Calculated properties

formula	system	theory	remark	result
amorphous indium-gallium oxide (1:2 In:Ga)	Ga atom (bonded to 4 O and 1 H; to 4 O without the defect; 1.84 Å from the defect) at an O vacancy holding two H (charge 0; as two H on metals; the missing O was bonded to 3 Ga; nearest metals Ga at 1.9 Å, Ga at 2.3 Å, Ga at 2.7 Å, Ga at 3.0 Å and Ga at 3.3 Å)	DFT-r2SCAN	such values missed their lab check; a learned potential made the glass; includes a lasting rearrangement of the glass	⁷¹Ga quadrupole coupling C_Q (eQV_zz/h) 21.5 MHz; asymmetry parameter η of the electric field gradient tensor 0.39
amorphous In-Ga oxide (In:Ga = 1:5)	Ga atom (neighbours O at 1.79, 1.85, 1.86 and 1.96 Å; nearest metal Ga at 2.90 Å; 1.8 Å from the defect) at an O vacancy (charge +2; the missing O was bonded to 3 Ga; nearest metals Ga at 1.8 Å, Ga at 2.0 Å, Ga at 2.3 Å, Ga at 2.5 Å and Ga at 3.2 Å)	DFT-r2SCAN	such values missed their lab check; a learned potential made the glass; includes a lasting rearrangement of the glass	⁷¹Ga quadrupole coupling C_Q (eQV_zz/h) -24.5 MHz; asymmetry parameter η of the electric field gradient tensor 0.63
amorphous Ga-Zn oxide (Ga:Zn = 5:1)	Ga atom (bonded to 5 O at 1.87 to 2.23 Å), defect-free, quenched sample 8	LAK on r2SCAN geometries	such values missed their lab check; a learned potential made the glass	⁷¹Ga quadrupole coupling C_Q (eQV_zz/h) -14.3 MHz
Ga$_{2}$O$_{3}$ in the amorphous phase	Ga atom (bonded to 5 O; 2.00 Å from the defect) at an O vacancy (charge 0; the missing O was bonded to 4 Ga; nearest metals Ga at 2.0 Å, Ga at 2.1 Å, Ga at 2.3 Å, Ga at 2.3 Å and Ga at 3.1 Å)	LAK on r2SCAN geometries	such values missed their lab check; a learned potential made the glass; the sign means little, as η is near 1	⁷¹Ga quadrupole coupling C_Q (eQV_zz/h) 19.3 MHz
amorphous In-Ga-Zn oxide (In:Ga:Zn = 1:4:1)	Ga atom (with a share of the trapped electrons; neighbours O at 1.91, 1.93 and 1.97 Å; nearest metal Zn at 2.56 Å; 3.16 Å from the defect) at interstitial H (charge -1; as a hydroxyl; nearest metals Ga at 2.4 Å, Ga at 2.6 Å, Zn at 2.7 Å, Ga at 2.8 Å and In at 3.0 Å)	LAK on r2SCAN geometries	such values missed their lab check; a learned potential made the glass; it may ionize in a larger cell; metals trap two of the electrons, and in HSE06 such forms are almost never as stable as charge +1	⁷¹Ga quadrupole coupling C_Q (eQV_zz/h) -17.9 MHz; asymmetry parameter η of the electric field gradient tensor 0.33
amorphous Ga-Zn oxide (Ga:Zn = 2:1)	Ga atom (neighbours O at 1.84, 1.90, 2.04 and 2.18 Å; H at 1.55 Å; nearest metal Ga at 2.85 Å; 1.55 Å from the defect) at an O vacancy holding one H (charge -1; as H on metal; the missing O was bonded to 3 Ga; nearest metals Ga at 1.7 Å, Ga at 1.8 Å, Ga at 2.2 Å, Zn at 2.9 Å and Ga at 3.1 Å)	DFT-r2SCAN	such values missed their lab check; a learned potential made the glass; metals trap two of the electrons	⁷¹Ga quadrupole coupling C_Q (eQV_zz/h) 25.2 MHz; asymmetry parameter η of the electric field gradient tensor 0.47